DFT results

r²SCAN+rVV10 with HSE06 band edges predicts that MoS2 on WSe2 (remark: this method failed a lab check: barrier for holes) has a VBM of WSe2 relative to MoS2 of 0.986 eV. r²SCAN with HSE06 band edges gives HfSi on Ge(001) a φBn of 0.54 eV and a φBp of 0.11 eV. r²SCAN+rVV10 gives R-3c PrAlO3(11-20) on P-4m2 AlInAs2(100) [zincblende (110)] a work of separation per unit area of 1.38 J m-2, a shortest interfacial contact distance of 1.77 Å and a dipole potential step across the interface of -0.62 eV. r²SCAN with hybrid band edges gives GaN with an amorphous Nd0.6B0.4O1.09N0.27 overlayer (remark: a learned potential made the glass; this method failed a lab check: barrier for electrons; 4f levels left out) a CBO (Nd0.6B0.4O1.09N0.27 minus GaN) of 1.851 eV.